First-principles data

AgCuSr₂Ba₂Sb₂ (P-4m2, #115) by PET-OMat-S+D3(BJ) (machine-learned potential) → ΔH_mix relative to BaSrAgSb (F-43m) and BaSrCuSb (F-43m) 0.377 meV/atom